Simulation summary

When 1T-palladium ditelluride (+1.6% biaxial strain in the (0001) plane) is calculated with DFT-PBEsol, the (0001) out-of-plane strain is -1.805 %.
When hexagonal beryllium (Be) (P6$_{3}$/mmc, #194) (+1.6% biaxial strain in the (0001) plane) is calculated with DFT-PBEsol, the (0001) out-of-plane strain is -0.096 %.
When hexagonal ordered W$_{0.5}$Mo$_{0.5}$N (P6$_{3}$/mmc, #194) (+0.8% biaxial strain in the (0001) plane) is calculated with DFT-PBEsol, the (0001) out-of-plane strain is -0.478 %.
We ran DFT (LDA) on delta-molybdenum mononitride (P6$_{3}$mc, #186) (+1.5% biaxial strain in the (0001) plane) and found that its (0001) out-of-plane strain is -0.929 %.
We ran DFT-PBEsol on trigonal In$_{5}$GaPAs$_{5}$ (P3m1, #156) (-0.75% biaxial strain in the (0001) plane) and found that its (0001) out-of-plane strain is 0.447 %.
We ran rev-vdW-DF2 on 2H-molybdenum ditelluride (P6$_{3}$/mmc, #194) (+1% biaxial strain in the (0001) plane) and found that its (0001) out-of-plane strain is -0.511 %.
When rhombohedral Hf$_{2}$Ta$_{3}$C$_{5}$ (R-3m, #166) (-2% biaxial strain in the (0001) plane) is calculated with DFT-PBEsol, the (0001) out-of-plane strain is 1.303 %.
We ran DFT-PBEsol on Fe2O3 (R-3c) (-1.5% biaxial strain in the (0001) plane) and found that its (0001) out-of-plane strain is 1.841 %.
When hexagonal Na$_{3}$Cl$_{2}$Br (P-6m2, #187) (-3% biaxial strain in the (0001) plane) is calculated with DFT-PBEsol, the (0001) out-of-plane strain is 1.363 %.
When Zr3Ge3N8 (R3) (+2% biaxial strain in the (0001) plane) is calculated with DFT (r2SCAN), the (0001) out-of-plane strain is -1.052 %.
We ran PBE+D3(BJ) on trigonal NbWS$_{4}$ (P-3m1, #164) (-0.75% biaxial strain in the (0001) plane) and found that its (0001) out-of-plane strain is 0.146 %.
When trigonal WAlN$_{2}$ (P3m1, #156) (+1.2% biaxial strain in the (0001) plane) is calculated with DFT (r2SCAN), the (0001) out-of-plane strain is -0.646 %.